DFT results

When a Bi-for-Se substitution (Bi_Se) (site 1 of 3) in a sheet of Hf2PtS3Se3 (1 out of 9) is calculated with HSE06 hybrid DFT, the calculated widest gap in the density of states around EF is 0.344 eV and the calculated E_LUMO − E_HOMO is 0.000 eV.
We ran DFT (PBEsol) on U2N2ICl (space group P4mm, #99) and found that its density is 9.011 g cm⁻³, its mean nearest-neighbour (NN) spacing is 2.542 angstrom, its mean interatomic distance between chlorine and its 13 nearest neighbouring atoms is 3.409 angstrom and its mean interatomic distance between iodine and its 13 nearest neighbouring atoms is 3.595 angstrom.
We ran DFT-LDA on a (110) slab of La2H5 (space group I41/amd, #141) (thickness t = 3.9 Å) (remark: doubtful: it includes the strain energy of another functional's geometry) and found that its surface energy per unit area is 0.93 J/m².
We ran r2SCAN meta-GGA on a F-for-O substitution (F_O) (next to 1 Cd and 3 Zn) in Mg2CdZnO4 (space group P3m1, #156) (1 out of 16) and found that its cell length a is 3.333 angstrom, its unit-cell edge length c is 10.88 angstrom, its ⟨d⟩ from the doped site to its 4 NNs is 2.226 angstrom and its volume change per atom is 1.746 %.
When a neutral Pt vacancy (V_Pt) (site 2 of 4) in Pt7Cu4 (space group P-1, #2) (supercell of 33 atoms) is calculated with DFT (PBEsol), the near-Fermi-level density of states (DOS, window half-width ≈ 0.4 eV) is 0.915 states/eV per atom.
We ran r2SCAN meta-GGA on K3Ag3Sb2 (space group R-3m, #166) and found that its electron effective mass m* is 0.29 mₑ.
We ran HSE06 hybrid DFT on a neutral B interstitial defect (B_i) in Ti11Sb5 (space group C2, #5) (supercell of 32 atoms) and found that its near-Fermi-level density of states (DOS, window half-width ≈ 0.4 eV) is 0.601 states/eV per atom.
We ran HSE06 hybrid DFT on a neutral Zn vacancy (V_Zn) (site 2 of 2) in MgSnZn2O4 (space group Cm, #8) (32-atom cell, μi = μi(pure element)) (remark: doubtful: it includes the strain energy of another functional's geometry) and found that its energy of formation is 0.51 eV.
We ran r2SCAN+SOC on a Nb-for-Ti substitution (Nb_Ti) in TiRuPtAl (space group P4mm, #99) (1 out of 8) and found that its near-Fermi-level density of states (DOS, window half-width ≈ 0.4 eV) is 0.578 states/eV per atom.
When a Pt-for-Co substitution (Pt_Co) (site 2 of 3) in Ti6Co5Cu (space group Immm, #71) (1 out of 10) is calculated with DFT (PBEsol) (remark: doubtful: it relaxed to a cell whose proportions differ from the given one's by over 8%), the substitutional energy is -0.76 eV.
We ran vdW-DF on a (010) slab of Ba6Mg2In (space group Fmmm, #69) (thickness t = 14.9 Å) and found that its work function Φ is 0.40 eV.
When a 2D sheet of Hf2ZrSn2S10 (space group Cm, #8) (layer count 1) is calculated with r2SCAN+D3(BJ), the mean nearest-neighbour (NN) spacing is 2.534 angstrom, the height difference Δz between the highest and lowest atoms is 3.124 angstrom, the cell length a is 3.647 angstrom and the length of lattice vector b is 31.87 angstrom.